First-principles data

Calculations on an O atom (bonded to 2 In and 1 Ga; 3.90 Å from the defect) at interstitial H (charge -1; as H on metal; nearest metals In at 1.8 Å, Zn at 2.5 Å, Ga at 2.9 Å, In at 3.1 Å and Ga at 3.1 Å) in melt-quenched amorphous InGaZnO4 (quench rate 3 K/ps) with LAK on r2SCAN geometries (remark: such values missed their lab check; a learned potential made the glass; usually not the lowest form at this charge; includes a lasting rearrangement of the glass) yield a quadrupole coupling C_Q of ¹⁷O of 3.75 MHz.